Calculated properties

Within LAK with a full core hole on r2SCAN geometries, an O atom (neighbours In at 2.11 Å (which has 5 O), In at 2.19 Å (6 O), In at 2.24 Å (5 O), In at 2.33 Å (6 O)) in amorphous mixed oxide of indium, gallium and zinc in the atomic proportions 10:1:1 (melt-quench model no. 1, without defects, 1 eV smearing, energy calibration from the experimental ZnO peak position) (remark: not checked against measurements; a learned potential made the glass) is found to have a peak absorption cross section at the oxygen K edge (1st peak out of 2) of 0.95 Mb and a peak absorption cross section at the oxygen K edge (2nd peak out of 2) of 0.79 Mb.